DFT results

compound	symmetry	system	functional	change in total magnetization [μB]
GeSe2	Fdd2	neutral Ge vacancy, site 16b at 0.12 0.14 -0.02, Ge-rich	r²SCAN+rVV10	0.0
zinc-blende CdS	F-43m	neutral Cd vacancy, Cd-rich	r2SCAN meta-GGA	0.0
Ca2Ti3O8	C2/m	neutral Ca vacancy, Ca-rich	r2SCAN meta-GGA	0.0
ordered Mg0.5Cd0.5Te	P-4m2, no. 115	neutral vacancy on the Mg sublattice, Mg-rich	r²SCAN+rVV10	0.0